compound  case  functional  remark  electrostatic potential step at 2 V/nm [mV]
CuInP2S6-type monolayer of CuGaP2Se6 in its polar form  the polar form is taken with its dipole pointing up, in an applied vertical field D/ε0, positive upward, atoms held fixed, steps are vacuum above minus below, without the applied field's own drop  r2SCAN+rVV10  not checked against measurements  1447.8